First-principles data

CaF2 (Fm-3m), fluorite-type structure, in shear on (001) along [110], other stresses relaxed | r²SCAN | shear modulus (at small strain): 35 GPa
the reaction Ru(PF3)* → Ru* + PF3* on Ru(0001) precovered with 9.8 O per nm², 1.02 nm² cell | harmonic transition-state theory on r2SCAN+rVV10//rev-vdW-DF2 (remark: the same calculation in rev-vdW-DF2 missed its lab check on clean surfaces' barriers; the layer rearranges into a higher form than its reference, and a lower one may exist; the barrier may be too high, as the path starts above the reactants' lowest state; the saddle has no imaginary mode on a rigid slab) | log10 of the backward rate constant in s⁻¹ (300 °C, per site at unit coverages): 4.5
extra Cu atom in low-density amorphous SiO2, charge state +2, EF at midgap, averaged over the lowest-energy site of each cell | HSE06 on r2SCAN geometries (remark: not checked against measurements; the glass is a bond-switching model) | solution energy (against a free Cu atom): 1.31 eV
amorphous In-Ga oxide (In:Ga = 2:1), O atom (bonded to 3 In; 3.55 Å from the defect) at an O vacancy holding one H (charge -1; as H on metal; the missing O was bonded to 3 In and 1 Ga; nearest metals In at 1.7 Å, Ga at 2.2 Å, In at 2.2 Å, Ga at 2.5 Å and Ga at 3.5 Å) | LAK on r2SCAN geometries (remark: such values missed their lab check; a learned potential made the glass; metals trap two of the electrons, and in HSE06 such forms are almost never as stable as charge +1; the sign means little, as η is near 1) | quadrupole coupling C_Q of ¹⁷O: 2.99 MHz
elemental silicon (Fd-3m), cleavage along a (111) plane doped with Pb at Si sites, 1.95 Pb atoms/nm² (1 per 4 primitive surface cells), charge-neutral supercell, cleaved between atomic layers 2.36 Å apart | r²SCAN (remark: on a k-mesh that may miss the band edges) | computed band gap (rigidly separated, far apart): 0.00 eV
amorphous Si3N4 with 4.3 NH2 and 4.3 NH per nm², (dimethylamino)dimethyl(octyl)silane adsorbed, 2.33 nm² cell | transition-state theory on HSE06-D3(BJ)//r2SCAN+rVV10 (remark: not checked against measurements; one patch of a glass that a learned potential made; the slab has a lower form) | Arrhenius activation energy of molecular desorption (250 °C): 1.13 eV | log10 of the rate constant of molecular desorption in s⁻¹ (150 °C): 6.6 | log10 of the rate constant of molecular desorption in s⁻¹ (250 °C): 9.2 | log10 of the rate constant of molecular desorption in s⁻¹ (350 °C): 11.0 | log10 of the rate constant of molecular desorption in s⁻¹ (450 °C): 12.2
an O vacancy with added H near the interface of amorphous SiO2 on amorphous InGaZnO4, 5.6 Å into the amorphous SiO2 from interface 1 | r²SCAN (remark: one site in one model; the passivant doesn't stay bonded at the defect; an unsure charge correction; its depth differs with its charge; not checked against measurements) | binding energy (positive if bound) relative to interstitial H 4.1 Å into the amorphous SiO2 (Fermi level at the VBM of amorphous InGaZnO4): 0.78 eV
gas-phase reaction AuMe3(NH3) → AuMe3 + NH3 | CCSD(T)//PBE0-D3(BJ) | bond dissociation enthalpy at 298 K: 109.9 kJ/mol
amorphous Ta2O5, one H2 molecule, at one cell's bottleneck, in a ring of 5 Ta and 5 O atoms, centred 1.83 Å from the nearest atom of the undisturbed glass, closest contact H to O 2.14 Å | transition-state theory on r2SCAN+rVV10 (remark: not checked against measurements; a learned potential made the glass; uncertain by an order of magnitude or more; a real film may be far more permeable) | log10 of the permeability in mol/(m s Pa) (that cell's, dilute gas, 25 °C): -19.8 | log10 of the permeability in mol/(m s Pa) (that cell's, dilute gas, 200 °C): -17.5 | log10 of the permeability in mol/(m s Pa) (that cell's, dilute gas, 400 °C): -16.2
amorphous oxide of In and Ga in the atomic ratio 1:2, O atom (neighbours Ga at 1.81 Å (which has 4 O), Ga at 1.91 Å (4 O), In at 2.14 Å (5 O); 2.56 Å from the defect) at an O vacancy holding one H (charge +1; as H on metal; the missing O was bonded to 1 In and 2 Ga; nearest metals Ga at 1.9 Å, Ga at 2.0 Å, In at 2.3 Å, In at 3.3 Å and Ga at 3.5 Å) | HSE06 on r2SCAN geometries (remark: such values missed their lab check; a learned potential made the glass) | quadrupole coupling C_Q of ¹⁷O: 6.49 MHz | field-gradient asymmetry η: 0.40
alpha-quartz silicon(IV) oxide (P3_221), complex of interstitial copper and tin replacing silicon, charge +1, atom: Cu with 2 O at 1.89 to 1.92 Å, part of the defect | HSE06 ΔSCF on r2SCAN geometries (remark: such values missed their lab check, which had only other elements) | core-level Cu 2p binding-energy shift (relative to interstitial Cu at charge +1): -0.13 eV
CH3CO on Al-terminated RuAl(100) | rev-vdW-DF2 (remark: this method missed its lab check) | formation energy (against CH4(g), H2O(g) and H2(g)): 1.45 eV
c-indium sesquioxide, complex of interstitial hydrogen and carbon replacing oxygen, charge -1, atom: In with 1 C at 2.15 Å and 5 O at 2.20 to 2.28 Å, 2.2 Å from the defect | HSE06 ΔSCF on r2SCAN geometries (remark: such values missed their lab check, which had only other elements) | core-level In 3d binding-energy shift (relative to the same site in the perfect crystal): -0.78 eV | core-level In 3d binding-energy shift (relative to the mean over In's sites in the perfect crystal): -0.76 eV
a-TiO2, one H2 molecule, at rest in the lowest-energy site of one cell, centered 2.45 Å from the nearest atom of the pristine glass, shortest contact H–O 2.14 Å | r2SCAN+rVV10 (remark: a learned potential made the glass) | harmonic wavenumber of the guest with the glass held still (highest mode): 4340 cm-1 | harmonic wavenumber of the guest with the glass held still (2nd highest mode): 560 cm-1 | harmonic wavenumber of the guest with the glass held still (3rd highest mode): 510 cm-1 | harmonic wavenumber of the guest with the glass held still (4th highest mode): 450 cm-1 | harmonic wavenumber of the guest with the glass held still (5th highest mode): 390 cm-1 | harmonic wavenumber of the guest with the glass held still (6th highest mode): 300 cm-1
amorphous InGaZnO4 (cooled at 3 K/ps), 24 Ga atoms, defect-free, quenched sample 1 | HSE06 on r2SCAN geometries (remark: such values missed their lab check; a learned potential made the glass) | mean size of the quadrupole coupling C_Q of ⁷¹Ga (over all): 17.0 MHz | mean size of the quadrupole coupling C_Q of ⁷¹Ga (over the 15 bonded to 4 O): 19.5 MHz | mean size of the quadrupole coupling C_Q of ⁷¹Ga (over the 9 bonded to 5 O): 12.9 MHz
α-Al2O3 (R-3c), N on O's site next to N on O's site, charge 0, C1 symmetry | RPBE at r2SCAN's lattice | bond length N-N (at the defect): 1.706 Å
gas-phase reaction Ti(OH) → Ti + OH | CCSD(T)//PBE0-D3(BJ) (remark: not checked against measurements; a ground state's spin is unsure) | bond dissociation enthalpy at 298 K: 420.7 kJ/mol
clean (110) surface of molybdenum, surface Mo atom (bonded to 10 Mo, and to N and Ta of the adsorbate; 0.2 Å above the adsorbate-free surface's top heavy atom; one of 3 alike) beside intact adsorbed Ta(NMe2)5, adsorbed at a surface density of 0.89 × 10¹⁴ per cm² | r2SCAN on r2SCAN+rVV10 geometries (remark: partly dissociated, with a bond stretched by over 18%; at best metastable, as a reacted form is lower) | Bader charge of Mo (ground state): 0.15 e | Bader charge of Mo (with the core hole, counting its charge): -0.30 e | range of the initial-state Mo 3d5/2 shifts over the like atoms (highest less lowest): 0.06 eV
isolated system of one neutral iron atom and one neutral niobium atom, lowest electronic state found, head-on collision, vs. center-of-mass energy | scalar-relativistic MP2 (remark: not checked against measurements) | distance of closest approach (at 100 eV): 0.982 Å | distance of closest approach (at 300 eV): 0.792 Å | distance of closest approach (at 1000 eV): 0.594 Å | distance of closest approach (at 3000 eV): 0.4131 Å
a-SiN:H with 20 at.% H (Si44N62H26 model), reaction Si-N + H2S → Si-SH + H-N of one molecule with one Si-N bond, at one 1.79 Å bond picked for a low transition state, for a low product and as typical, with the attacked Si bonded to 1 H and 3 N, and the leaving N to 1 H and 2 Si at angles of 109° and 136° to the bond, at the transition state | r2SCAN+rVV10 (remark: the glass is a bond-switching model) | Bader charge of the attacked Si: 2.97 e | Bader charge of the leaving N: -1.82 e | Bader charge of the molecule's S: -0.41 e | Bader charge of the transferred H: 0.32 e
Y-doped wurtzite Al0.67Sc0.33N with Y on 16.7% of cation sites, (0001) film, equibiaxial strain +2%, one SQS realization, cell contents Al24Sc16Y8N48 | HSE06 on r2SCAN+rVV10 geometries (remark: this method missed its lab check) | computed band gap (counting any defect levels): 3.38 eV
polar orthorhombic (Pca21) HfO2 with Ba on 3.12% of the cation sites and compensating vacancies on 1.56% of the O sites, stress-free, one quasi-random Hf31BaO63 cell, uniform polarization reversal through the tetragonal structure | HSE06 on r2SCAN+rVV10 geometries (remark: not checked against measurements) | switching barrier: 75.1 meV per formula unit
Pt5P2 (C2/c), structure optimized with r2SCAN, axes chosen so that a > c > b | r2SCAN+SOC | mean Fermi velocity: 3.83 ×10⁵ m/s
the reaction CH3NH2* → CH2NH2* + H* on Si-terminated CoSi2(111) | RPBE//rev-vdW-DF2 | activation barrier from the adsorbed reactant: 1.62 eV | energy of the transition state relative to the gas-phase reactant: 1.04 eV